Computed values

C8H8N2O2 [C2/c] (at 3 GPa) was studied in r²SCAN+D3(BJ), where its longest center-to-vertex distance in the C coordination polyhedron equals 1.446 Å and its (V − V0)/V0 equals -12.52 %. C2As2F12N2Te4 [P21/c, monoclinic] (under 1 GPa) was studied in r²SCAN+D3(BJ), where its longest center-to-vertex distance in the C coordination polyhedron equals 1.155 Å and its (V − V0)/V0 equals -5.357 %. CH3Cl3Sn [Pnma, orthorhombic] (under 2 GPa) was studied in r²SCAN+D3(BJ), where its longest center-to-vertex distance in the C coordination polyhedron equals 1.083 Å and its (V − V0)/V0 equals -14.16 %. ordered Si1.5Ge0.5C [Cm, monoclinic] (biaxial ε∥ = -1.5%, (001) plane) was studied in DFT-PBEsol, where its longest center-to-vertex distance in the C coordination polyhedron equals 2.043 Å and its εzz (z normal to the (001) plane) equals 1.226 %. Within HSE06+D3, C6H16O4P2 [P-1, triclinic] (under 2 GPa) is found to have a longest center-to-vertex distance in the C coordination polyhedron of 1.095 Å and a (V − V0)/V0 of -9.594 %.